Crystal; System; Functional; Remark; Initial-state Zn 1s binding-energy shift (relative to its element's mean in the defect-free film) [eV]; Initial-state Zn 1s binding-energy shift (relative to the same atom without the defect) [eV]
amorphous InGaZnO4 (cooled at 3 K/ps); "Zn atom (bonded to 4 O; to 5 O without the defect; 3.64 Å from the defect) at interstitial H (charge -1; as H on metal; nearest metals Ga at 1.8 Å, In at 1.9 Å, Ga at 2.6 Å, In at 2.8 Å and Zn at 3.5 Å)"; r²SCAN; "not checked against measurements; a learned potential made the glass; usually not the lowest form at this charge; includes a lasting rearrangement of the glass; without the cell's charged background, about 0.2 eV higher per unit of positive charge; with the core hole its sign may differ"; -0.03; -0.20
amorphous ternary oxide containing gallium and zinc in a mole ratio of 2 to 1; "Zn atom (bonded to 4 O; 3.34 Å from the defect) at an O vacancy holding one H (charge -1; as H on metal; the missing O was bonded to 2 Ga and 1 Zn; nearest metals Ga at 1.8 Å, Ga at 1.9 Å, Ga at 3.1 Å, Ga at 3.1 Å and Zn at 3.3 Å)"; r²SCAN; "not checked against measurements; a learned potential made the glass; metals trap two of the electrons; without the cell's charged background, about 0.2 eV higher per unit of positive charge; with the core hole its sign may differ"; -0.43; 0.43
amorphous ternary oxide containing indium and zinc in a mole ratio of 1 to 1; "Zn atom (bonded to 4 O; 2.76 Å from the defect) at interstitial H (charge -1; as H on metal; nearest metals Zn at 1.7 Å, Zn at 1.8 Å, Zn at 2.8 Å, Zn at 3.1 Å and In at 3.5 Å)"; r²SCAN; "not checked against measurements; a learned potential made the glass; usually not the lowest form at this charge; without the cell's charged background, about 0.2 eV higher per unit of positive charge; with the core hole its sign may differ"; 0.14; -0.09
amorphous ternary oxide containing indium and zinc in a mole ratio of 1 to 2; "Zn atom (bonded to 4 O; 3.83 Å from the defect) at interstitial H (charge -1; as a hydroxyl; nearest metals Zn at 2.5 Å, Zn at 2.6 Å, Zn at 2.7 Å, Zn at 2.8 Å and Zn at 2.9 Å)"; r²SCAN; "not checked against measurements; a learned potential made the glass; it may ionize in a larger cell; metals trap two of the electrons, and in HSE06 such forms are almost never as stable as charge +1; includes a lasting rearrangement of the glass; without the cell's charged background, about 0.2 eV higher per unit of positive charge; with the core hole its sign may differ"; 0.34; 0.28
amorphous multicomponent oxide with In, Ga and Zn cations in a mole ratio of 1:1:2; "Zn atom (bonded to 4 O; 3.19 Å from the defect) at interstitial H (charge -1; as H on metal; nearest metals Ga at 1.7 Å, In at 1.9 Å, Zn at 2.8 Å, Zn at 2.9 Å and Zn at 3.2 Å)"; r²SCAN; "not checked against measurements; a learned potential made the glass; usually not the lowest form at this charge; without the cell's charged background, about 0.2 eV higher per unit of positive charge; with the core hole its sign may differ"; 0.03; -0.20
amorphous In-Ga-Zn oxide (In:Ga:Zn = 1:3:6); "Zn atom (bonded to 3 O; to 4 O without the defect; 2.99 Å from the defect) at an O vacancy holding two H (charge +2; as one H on metal and a hydroxyl; the missing O was bonded to 3 In and 1 Zn; nearest metals In at 2.2 Å, In at 2.4 Å, Zn at 2.5 Å, In at 3.1 Å and In at 3.2 Å)"; r²SCAN; "not checked against measurements; a learned potential made the glass; without the cell's charged background, about 0.2 eV higher per unit of positive charge; with the core hole its sign may differ"; 0.70; 0.36
amorphous ternary oxide containing gallium and zinc in a mole ratio of 1 to 1; "Zn atom (bonded to 4 O; 3.86 Å from the defect) at interstitial H (charge -1; as a hydroxyl; nearest metals Zn at 2.2 Å, Zn at 2.3 Å, Zn at 2.4 Å, Zn at 2.5 Å and Zn at 2.8 Å)"; r²SCAN; "not checked against measurements; a learned potential made the glass; metals trap two of the electrons; includes a lasting rearrangement of the glass; without the cell's charged background, about 0.2 eV higher per unit of positive charge; with the core hole its sign may differ"; 0.07; -0.04
amorphous In-Ga-Zn oxide (In:Ga:Zn = 1:4:1); "Zn atom (bonded to 4 O; 3.39 Å from the defect) at interstitial H (charge -1; as H on metal; nearest metals In at 1.8 Å, Ga at 2.2 Å, Ga at 2.5 Å, Ga at 2.7 Å and In at 2.8 Å)"; r²SCAN; "not checked against measurements; a learned potential made the glass; usually not the lowest form at this charge; includes a lasting rearrangement of the glass; without the cell's charged background, about 0.2 eV higher per unit of positive charge; with the core hole its sign may differ"; 0.33; 0.23
amorphous multicomponent oxide with In, Ga and Zn cations in a mole ratio of 2:1:2; "Zn atom (neighbours O at 1.90, 1.92 and 1.94 Å; nearest metal Zn at 2.77 Å; 2.52 Å from the defect) at an O vacancy (charge +2; the missing O was bonded to 2 In and 1 Zn; nearest metals In at 2.2 Å, In at 2.3 Å, Zn at 2.5 Å, Zn at 2.9 Å and Ga at 3.5 Å)"; r²SCAN; "not checked against measurements; a learned potential made the glass; without the cell's charged background, about 0.2 eV higher per unit of positive charge; with the core hole its sign may differ"; 1.18; 1.35
amorphous multicomponent oxide with In, Ga and Zn cations in a mole ratio of 1:2:1; "Zn atom (bonded to 4 O; 3.88 Å from the defect) at an O vacancy (charge 0; the missing O was bonded to 2 Ga and 2 Zn; nearest metals Ga at 1.3 Å, Zn at 1.8 Å, Zn at 2.0 Å, Ga at 2.4 Å and Ga at 3.2 Å)"; r²SCAN; "not checked against measurements; a learned potential made the glass; includes a lasting rearrangement of the glass; with the core hole its sign may differ"; 0.21; -0.01
amorphous In-Zn oxide (In:Zn = 1:5); "Zn atom (bonded to 5 O; 3.59 Å from the defect) at an O vacancy holding one H (charge -1; as H on metal; the missing O was bonded to 1 In and 3 Zn; nearest metals Zn at 1.8 Å, Zn at 2.0 Å, Zn at 2.2 Å, In at 2.7 Å and Zn at 3.0 Å)"; r²SCAN; "not checked against measurements; a learned potential made the glass; it may ionize in a larger cell; metals trap two of the electrons, and in HSE06 such forms are almost never as stable as charge +1; includes a lasting rearrangement of the glass; without the cell's charged background, about 0.2 eV higher per unit of positive charge; with the core hole its sign may differ"; -0.44; -0.07
amorphous multicomponent oxide with In, Ga and Zn cations in a mole ratio of 2:1:3; "Zn atom (bonded to 4 O; 3.80 Å from the defect) at an O vacancy (charge 0; the missing O was bonded to 3 In; nearest metals In at 1.9 Å, In at 2.0 Å, In at 2.6 Å, Ga at 2.7 Å and Ga at 3.2 Å)"; r²SCAN; "not checked against measurements; a learned potential made the glass; with the core hole its sign may differ"; 0.01; 0.00